Computed values

SiTeS [P21/c, #14] | optB86b-vdW | net moment 0.00 μB/atom
Cr2AlB2 MAB phase | r²SCAN | net moment 0.00 μB/atom
LiMgCdInTe4 [I-4] | HSE | net moment 0.00 μB/atom
Ca4MgAl10C10 [C2/m] | r²SCAN | net moment 0.00 μB/atom
germanium monoxide [P212121, #19] | r²SCAN | net moment 0.00 μB/atom
Ca2Ga2O5 [Pbca, #61] | HSE | net moment 0.00 μB/atom
SiS [Cmc21] | r2SCAN+rVV10 | net moment 0.00 μB/atom
Hf2CCl2 [P-3m1, #164] | r2SCAN+D4 | net moment 0.00 μB/atom
Sr6Bi3O [Cmc21, #36] | r2SCAN+rVV10 | net moment 0.00 μB/atom
TiGe2O6 [P-31m, #162] | r²SCAN | net moment 0.00 μB/atom
Ba2FeSbS5 [Pnma] | r2SCAN+rVV10 | net moment 0.00 μB/atom
WRe2C2 [P63/mmc, #194] | r²SCAN | net moment 0.00 μB/atom
La2NiSe2S2 [I4/mmm, #139] | GGA-PBEsol (remark: the magnetic order is undecided) | net moment 0.00 μB/atom
Ba8Pb2Sn3Sb3O24 [Pm-3m, #221] | r²SCAN (remark: the magnetic order is undecided) | net moment 0.01 μB/atom
AlSi2S [P-3m1] | r2SCAN+D4 | net moment 0.00 μB/atom
Zr3TiTa16N24 [P312, #149] | r²SCAN | net moment 0.00 μB/atom